First-principles data

* Ti₅ON₄ (Immm, #71): anisotropic Eliashberg theory in r²SCAN anisotropic Migdal–Eliashberg critical temperature Tc calculated with r²SCAN 24.3 K
* Na₃Dy₂(BO₃)₃ (C2, #5): r2SCAN formation energy per atom -2.90 eV atom⁻¹